Calculated properties

| Compound | Space group | Method | Formation energy from the elements [eV/atom] |
|---|---|---|---|
| ZrCuSi | P4/nmm | r²SCAN | -0.7 |
| Sr3In2(PO4)4 | P2_1/c | r²SCAN | -2.7 |
| Mg4Pd3Pt | R-3m | r²SCAN | -0.8 |
| LuOs2Al10 | Cmcm | r²SCAN | -0.5 |
| CsTlInH | Imm2 | r2SCAN+rVV10 | -0.2 |
| Sr2FeSnO6 | P4/mmm | r2SCAN+U | -2.4 |
| Cs2RbRhF6 | Fm-3m | r²SCAN | -2.6 |
| Ra2UF8 | C2/m | r2SCAN+U | -4.1 |
| PbMgF4 | Cmc2_1 | r²SCAN | -3.2 |
| YCuMg30O32 | P4/mmm | r²SCAN | -2.9 |
| HfMnGa2 | Pnma | r²SCAN | -0.4 |
| Rh5GeB2 | Immm | r²SCAN | -0.3 |
| Sc6SnSi2 | Immm | r²SCAN | -0.7 |
| Sc4Pd5Au | C2/m | r²SCAN | -0.9 |
| Ba2AlUS6 | Fm-3m | r²SCAN | -1.9 |
| CsK4Pu3O12 | C2/m | r2SCAN+U | -2.4 |